DFT results

| compound | space group | system | functional | remark | result |
|---|---|---|---|---|---|
| NiNbSi | Imma | - | SevenNet-0 (machine-learned potential) | - | bulk modulus K 206 GPa |
| Cu2AgSbTe4 | I-42m | - | SevenNet-l3i5 (machine-learned potential) | - | bulk modulus K 43 GPa |
| AgNiRhCo | Cmm2 | - | hybrid DFT (HSE06) | - | average DOS within approximately ±0.2 eV of the Fermi level 0.465 states/eV per atom; spin polarization P close to the Fermi level -41.11 %; largest single-site spin moment (m_max) 2.157 μB |
| Ga2ZnSiO6 | P-6m2 | - | SevenNet-0 (machine-learned potential) | doubtful: it includes the strain energy of another functional's geometry | E_f -1.79 eV per atom |
| Zn2AuGaSe4 | Amm2 | - | DFT (r2SCAN) | - | cell volume per atom 24.1 Å³ per atom |
| Ti4InN3 | P63/mmc | - | DFT (r2SCAN) | - | E_f -1.62 eV per atom |
| SnAlAgSe4 | I-4 | - | SCAN | - | electron effective mass 0.19 m_0 |
| 1T-HfSe2 | P-3m1 | +1.5% uniaxial strain parallel to [0001] | MACE-MPA-0+D3(BJ) (machine-learned potential) | - | strain energy Es 0.534 meV atom⁻¹; longitudinal stress in uniaxial tension (+) or compression (−) 0.432 GPa |